{"compound": "self-trapped holes (a peroxide at charge +2) in amorphous InGaZnO4 of low density (4.75 g/cm³)", "system": "mean over sites at the top of the valence band", "method": "DD-PBE0", "remark": "a learned potential made the glass; not checked against measurements, and a related check on crystals missed", "transition level below conduction band (+2/0) [eV]": 2.56, "transition level above valence band (+2/0) [eV]": 1.59}
{"compound": "α-cristobalite SiO2(101) with 4.9 single silanols per nm²", "system": "surface O atom (bonded to Si, and to Si of the adsorbate; 0.4 Å below the adsorbate-free surface's top heavy atom) beside the adsorbed product of the step O-H* + SiPh(OMe)3 → O-SiPh(OMe)2* + MeOH, coverage 0.61 per nm²", "method": "r2SCAN ΔSCF on r2SCAN+rVV10 geometries", "remark": "its lab check passed, but had no case like this; the product may have lower forms", "core-level O 1s binding energy (from the vacuum level of the adsorbate-free surface, calibrated to one measured line) [eV]": 537.98, "core-level O 1s binding-energy shift (relative to the substrate's own line) [eV]": 0.01, "initial-state part of the O 1s shift (relative to the substrate's own line) [eV]": 0.13, "final-state (screening) part of the O 1s shift (relative to the substrate's own line) [eV]": -0.12}
{"compound": "monoclinic hafnium oxide", "system": "Mo_i diffusion, path: the lowest for long-range travel along one line, charge +2", "method": "HSE06 hybrid DFT", "remark": "not checked against measurements", "migration barrier [eV]": 2.81}
{"compound": "ruthenium (Ru)", "space_group": "P63/mmc", "system": "interstitial H atom at a coherent twin interface on the (10-11) plane", "method": "r2SCAN meta-GGA", "Bader charge of H (on the lowest site in the fault) [e]": -0.23, "distance from H to its nearest atom (on the lowest site in the fault) [Å]": 1.922, "Bader charge of H (far from the fault) [e]": -0.23, "distance from H to its nearest atom (far from the fault) [Å]": 1.929, "relaxation volume (far from the fault) [Å³]": 2.2}
{"compound": "3-hexyne adsorbed on bare Mo(110)", "system": "coverage 0.89 per nm², intact", "method": "r2SCAN+rVV10", "remark": "this method missed its lab check", "adsorption energy (negative if bound) [eV]": -4.51}
{"compound": "aqueous conversion of [NbO(NO3)(OH)2(H2O)2] (distorted octahedral, singlet, ligand bound by 1 O) to [NbO(NO3)(OH)2(H2O)] (octahedral, singlet, ligand bound by 2 O)", "system": "balanced by liquid water; ligand, in any protonation state: nitrate", "method": "LC-ωPBE-D3(BJ)/SMD//B3LYP-D4 with no outer waters", "remark": "not checked against measurements", "standard Gibbs energy change at 25 °C [kJ/mol]": -1.5}
{"compound": "otherwise clean silicon (001)-(2×1) surface", "system": "reaction H* + H* → H2(g) (recombinative desorption) at the two atoms of one dimer (Si-H and Si-H), 2.36 nm² cell", "method": "transition-state theory on r2SCAN+rVV10", "remark": "this method missed its lab check on barriers", "log10 of the rate constant of crossing the barrier in s⁻¹ (400 °C)": -4.5, "log10 of the rate constant of crossing the barrier in s⁻¹ (600 °C)": -0.4, "log10 of the rate constant of crossing the barrier in s⁻¹ (800 °C)": 2.2, "log10 of the rate constant of crossing the barrier in s⁻¹ (1000 °C)": 4.0}